DFT results

Compound & Case & Functional & Remark & Result \\
\hline
(111) facet of Y$_{2}$O$_{3}$ in the bixbyite structure, hydroxylated to 3.1 bridging OH per nm² & surface Y atom (bonded to 5 O, and to 2 O of the adsorbate; 1.4 Å below the adsorbate-free surface's top heavy atom) beside reacted acetylacetone (enol) (split into C5H7O2 (on Y) and H (on O)), adsorbate coverage of 0.52 per nm² & PBEsol ΔSCF on r2SCAN+rVV10 geometries & its lab check passed, but had no case like this; other products may be lower; less sure for a transition metal in a compound & yttrium 3d5/2 core-electron binding energy shift (ΔCEBE) from the same level in the substrate 0.61 eV \\
hydroxylated hexagonal La$_{2}$O$_{3}$(0001) (10.0 OH/nm²) & C atom (in C2H6AlO; bonded to 2 H, C and Al) of the adsorbed product of the step O-AlEt2* + H2O → O-AlEt(OH)* + C2H6 (earlier: AlEt3 monomer binds at O-H and loses Et as C2H6), adsorbate coverage of 0.83 per nm² & r2SCAN ΔSCF on r2SCAN+rVV10 geometries & not checked against measurements; one of several forms of this termination; the surface is metastable, as it has a lower form; the product may have lower forms & initial-state C 1s CLS referenced to C bonded to 2 H, C and Al in AlEt3 vapor -0.70 eV \\